Calculated properties

We ran LAK on r2SCAN geometries on an O atom (bonded to 3 In; 2.86 Å from the defect) at an O vacancy holding one H (charge -1; as H on metal; the missing O was bonded to 3 In; nearest metals In at 1.7 Å, In at 1.9 Å, In at 2.2 Å, In at 3.3 Å and In at 3.7 Å) in a-In$_2$O$_3$ (remark: such values missed their lab check; a learned potential made the glass; the structure isn't a minimum in HSE06; it may ionize in a larger cell; metals trap two of the electrons, and in HSE06 such forms are almost never as stable as charge +1) and found that its ¹⁷O C_Q is 5.22 MHz.
We ran LAK on r2SCAN geometries on an O atom (bonded to 4 In at 2.06 to 2.46 Å) in amorphous In-Zn mixed oxide with a molar In-to-Zn ratio of 5:1 (defect-free, melt-quenched sample 5) (remark: such values missed their lab check; a learned potential made the glass) and found that its ¹⁷O C_Q is -3.08 MHz.
We ran r2SCAN with semicore states on an O atom (bonded to 2 Ga and 1 Zn at 1.80 to 1.95 Å) in amorphous Ga-Zn oxide (Ga:Zn = 1:1) (defect-free, quenched sample 4) (remark: such values missed their lab check; a learned potential made the glass; the sign means little, as η is near 1) and found that its ¹⁷O C_Q is 4.67 MHz.
When an O atom (bonded to 4 Zn; 3.06 Å from the defect) at interstitial H (charge -1; as H on metal; nearest metals Zn at 1.6 Å, Ga at 2.6 Å, Zn at 2.7 Å, Zn at 3.0 Å and Ga at 3.0 Å) in amorphous Ga-Zn mixed oxide with a molar Ga-to-Zn ratio of 1:5 is calculated with HSE06 on r2SCAN geometries (remark: such values missed their lab check; a learned potential made the glass; usually not the lowest form at this charge; includes a lasting rearrangement of the glass), the ¹⁷O C_Q is -1.72 MHz.
When an O atom (bonded to 1 In and 3 Zn; 3.01 Å from the defect) at interstitial H (charge +1; as a hydroxyl; nearest metals Zn at 2.2 Å, Zn at 2.4 Å, Zn at 2.6 Å, Zn at 2.7 Å and In at 2.8 Å) in amorphous In-Zn mixed oxide with a molar In-to-Zn ratio of 1:5 is calculated with r2SCAN (remark: such values missed their lab check; a learned potential made the glass), the ¹⁷O C_Q is -1.53 MHz and the quadrupole asymmetry parameter η is 0.72.
We ran r2SCAN on an O atom (bonded to 1 In, 1 Ga and 1 Zn; to 1 In, 1 Ga and 2 Zn without the defect; 2.45 Å from the defect) at an O vacancy (charge +2; the missing O was bonded to 2 In, 1 Ga and 1 Zn; nearest metals In at 2.3 Å, Zn at 2.5 Å, Ga at 2.8 Å, In at 2.8 Å and Ga at 3.0 Å) in amorphous In-Ga-Zn-O (In:Ga:Zn = 1:1:2) (remark: such values missed their lab check; a learned potential made the glass) and found that its ¹⁷O C_Q is 4.97 MHz and its quadrupole asymmetry parameter η is 0.42.
When an O atom (bonded to 3 In and 1 Zn; 3.16 Å from the defect) at interstitial H (charge -1; as H on metal; nearest metals Ga at 1.6 Å, In at 2.0 Å, Zn at 3.0 Å, Ga at 3.1 Å and In at 3.5 Å) in amorphous In-Ga-Zn-O (In:Ga:Zn = 2:3:1) is calculated with r2SCAN (remark: such values missed their lab check; a learned potential made the glass; usually not the lowest form at this charge; includes a lasting rearrangement of the glass), the ¹⁷O C_Q is -1.48 MHz and the quadrupole asymmetry parameter η is 0.72.
When an O atom (bonded to 4 In at 2.17 to 2.23 Å) in amorphous In-Ga-Zn-O (In:Ga:Zn = 10:1:1) (defect-free, melt-quenched sample 7) is calculated with LAK on r2SCAN geometries (remark: such values missed their lab check; a learned potential made the glass), the ¹⁷O C_Q is 2.33 MHz.